DFT results

Formula  System  Method  Remark  Mean Born effective charge of N along a [e]  Mean Born effective charge of N along b [e]  Mean Born effective charge of N along c [e]  Mean Born effective charge of O along a [e]  Mean Born effective charge of O along b [e]  Mean Born effective charge of O along c [e]
rock-salt MgO with 2 Sc for Mg and 2 N for O in 16 formula units  lowest arrangement found, stress-free, space group Fmmm, pseudocubic axes a ≤ b ≤ c  PBEsol on r²SCAN+rVV10 geometries  not checked against measurements  -1.97  -2.77  -2.77  -2.17  -2.11  -2.11